TiNbPt2 in P4/mmm | DFT (r2SCAN) | magnitude of CQ(Nb) 6.81 MHz | highest Nb NQR frequency 1.14 MHz | electric field gradient Vzz at Pt -10.3 ×10²¹ V/m² | EFG asymmetry (Pt) 0.00
MgS in R3m, mobile electrons | HSE06 + spin-orbit coupling | maximum PF/τ at 300 K with a Seebeck coefficient of at least 100 μV/K in magnitude 2.1 ×10¹⁰ W/(m K² s) | maximum PF/τ at 600 K with a Seebeck coefficient of at least 100 μV/K in magnitude 5.7 ×10¹⁰ W/(m K² s) | maximum PF/τ at 900 K with a Seebeck coefficient of at least 100 μV/K in magnitude 14 ×10¹⁰ W/(m K² s)
BaBPO5 in P3_221, C-for-O substitution (CO), 6c position, (x, y, z) = (0.14, 0.32, 0.96), growth chemical potentials minimizing the defect's E_form | r2SCAN with HSE06 band edges | formation energy at the VBM for charge state +2 -0.41 eV
Ir6Al2B in Fm-3m, Mössbauer hyperfine parameters of 193Ir | DFT (r2SCAN) | quadrupole splitting (QS) at the Ir site -2.18 mm/s | electric field gradient Vzz at Ir -14.1 ×10²¹ V/m² | EFG asymmetry (Ir) 0.00
Ti2NbPt in Ama2 | DFT (r2SCAN) | universal anisotropy index A^U 0.21
K3Pb2NbS6 in C2/m | r2SCAN+rVV10 shifted to the HSE06 gap | n(589 nm) 1.95
Rb2Zn2AsP in P-6m2, Al-for-Zn substitution (AlZn), Wyckoff position 1f (2/3, 1/3, 0.5) | DD-RSH-CAM | transition level ε(+/0) measured from the VBM 1.23 eV | transition level ε(+/0) measured down from the CBM 0.19 eV
Ti3Nb2Ir in Cmmm | DFT (r2SCAN) | electric field gradient Vzz at Ir -4.71 ×10²¹ V/m² | EFG asymmetry (Ir) 0.10 | magnitude of CQ(Ir) 92.9 MHz | highest Ir NQR frequency 46.5 MHz
Ga4AlSb5 in R3m | r2SCAN+rVV10 | u_rms of Ga along c at 298 K 0.109 angstrom | Ga RMS displacement ⊥ c at 298 K 0.111 angstrom | u_rms of Al along c at 298 K 0.107 angstrom | Al RMS displacement ⊥ c at 298 K 0.111 angstrom | u_rms of Sb along c at 298 K 0.101 angstrom | Sb RMS displacement ⊥ c at 298 K 0.104 angstrom
TbVO3 in P21/c | r2SCAN+U shifted to the HSE06 gap (remark: 4f levels left out) | direct optical absorption onset E_onset at 1 μm⁻¹ 2.99 eV | calculated E_onset − Eg 0.19 eV | direct optical absorption onset E_onset at 10 μm⁻¹ 3.07 eV | direct optical absorption coefficient α at λ = 589 nm 0.00 per μm | ideal solar cell efficiency η (thickness L = 0.5 μm, direct absorption) 4.1 %
Na4MnIn3Se8 in R-3m | r2SCAN + spin-orbit coupling | MAE/V -0.025 MJ/m³ | E_MCA -0.059 meV per magnetic atom
CsAu2AsS4 in I222 | r2SCAN+rVV10 | electric field gradient Vzz at Au -48.7 ×10²¹ V/m² | EFG asymmetry (Au) 0.25
monoclinic V2O5(001)/cubic C(110) | r2SCAN+rVV10 | work of separation 1.07 J/m^2 | interface dipole potential 1.92 eV
V14MoIr in P4/mmm, 193Ir Mössbauer spectrum | DFT (r2SCAN) | quadrupole splitting (QS) at the Ir site -0.07 mm/s
Hf3Pt3Zn2 in P6_3/mcm | DFT (r2SCAN) | electric field gradient Vzz at Hf 12.8 ×10²¹ V/m² | EFG asymmetry (Hf) 0.43 | magnitude of CQ(Hf) 1045 MHz | highest Hf NQR frequency 220 MHz | electric field gradient Vzz at Pt 9.91 ×10²¹ V/m² | EFG asymmetry (Pt) 0.56
Y3Ag2Au in P4/mmm, 197Au Mössbauer spectrum | DFT (r2SCAN) | quadrupole splitting (QS) at the Au site -0.46 mm/s | electric field gradient Vzz at Au -4.34 ×10²¹ V/m² | EFG asymmetry (Au) 0.00
α-PbO2-type SnO2, positive charge carriers (holes) | HSE06 + spin-orbit coupling | thermopower at 600 K for a doping level of 1e+18 cm⁻³ 902 μV/K | thermopower at 600 K for a doping level of 1e+19 cm⁻³ 703 μV/K | thermopower at 600 K for a doping level of 1e+20 cm⁻³ 505 μV/K | thermopower at 600 K for a doping level of 1e+21 cm⁻³ 308 μV/K
GdOsIrSi2 in I-4m2, 189Os Mössbauer spectrum | DFT (r2SCAN) | eQV_zz(Os) 4.38 mm/s | electric field gradient Vzz at Os 6.16 ×10²¹ V/m² | EFG asymmetry (Os) 0.00
In5Al in Cm | DFT (r2SCAN) | energy above the convex hull 85 meV/atom
Ti8Ta2Nb in C2/m | DFT (r2SCAN) | Curie-Weiss temperature θCW 59 K
Hf2Zr3Fe2 in C2/m | r2SCAN + spin-orbit coupling | Hf orbital moment for magnetization along [1 0 0.12] -0.013 μB | Fe orbital moment for magnetization along [1 0 0.12] 0.024 μB | μ_orb of Fe (spins ∥ b) 0.024 μB
CrIr2Zn2 in I4/mmm | DFT (r2SCAN) (remark: With all its spins parallel, the crystal lies 64 meV per spin above this order in r2SCAN, which is far more than in the model. So its spins don't follow the model, and none of these values can be relied on) | Néel temperature TN 183 K | mean-field critical temperature 315 K | Curie-Weiss temperature θCW 142 K | magnon bandwidth 123 meV | maximum magnon velocity 15 km/s
BaPtAgSn2 in P4/nmm | DFT (r2SCAN) | electric field gradient Vzz at Pt -2.75 ×10²¹ V/m² | EFG asymmetry (Pt) 0.00
Hf3Ir2Au3 in P-62m | DFT (r2SCAN) | magnitude of CQ(Ir) 421 MHz | highest Ir NQR frequency 211 MHz | electric field gradient Vzz at Au 28.7 ×10²¹ V/m² | EFG asymmetry (Au) 0.25 | magnitude of CQ(Au) 380 MHz | highest Au NQR frequency 192 MHz
MgCrO3 in P-1 | r2SCAN + spin-orbit coupling | Cr orbital moment for magnetization along [1 −0.79 −0.75] -0.038 μB | Cr orbital moment for magnetization along [0.21 −0.76 1] -0.035 μB
MgCrO4 in Cmcm, Tb on Mg's site, in equilibrium with the phases into which the crystal would decompose | r2SCAN with HSE06 band edges (remark: further charges may be stable) | ΔHf (EF = E_VBM + Eg/2) 0.17 eV
15R-SiC in R3m | DFT (r2SCAN) | no 2.562 [experiment: refractive index 2.65 (15R, in the basal plane)]
K3Rh2IrSe6 in C2/m | r2SCAN shifted to the HSE06 gap | direct optical absorption coefficient α at λ = 589 nm 4.1 per μm
Ga0.8125In0.1875N/Ga0.4375Al0.5625N heterostructure (substrate: GaN(0001)) | HSE06 + spin-orbit coupling (remark: this method failed a lab check: barrier for holes) | band offset VBM(In0.1875Ga0.8125N) − VBM(Al0.5625Ga0.4375N) 0.507 eV
Bi3O2S3 in I4/mmm, mobile electrons | HSE06 + spin-orbit coupling | maximum S²σ/τ at 300 K 9.0 ×10¹⁰ W/(m K² s) | maximum S²σ/τ at 600 K 18 ×10¹⁰ W/(m K² s) | maximum S²σ/τ at 900 K 25 ×10¹⁰ W/(m K² s)
Bi2Ge2Se5 in P-3m1 | HSE06 + spin-orbit coupling | intrinsic Seebeck coefficient at 300 K 13 μV/K | intrinsic Seebeck coefficient at 900 K 80 μV/K
Ca2AuZn2 in C2/m | DFT (r2SCAN) | electric field gradient Vzz at Au 11.9 ×10²¹ V/m² | EFG asymmetry (Au) 0.88 | magnitude of CQ(Au) 158 MHz | highest Au NQR frequency 88.4 MHz